Computed values

At the r2SCAN+rVV10 level, one NO molecule on free-standing graphene with a six-atom hole (one ring) whose 6 rim atoms each carry one H shows a ΔE_ZPE from the free gas to the transition state for permeation of 0.032 eV.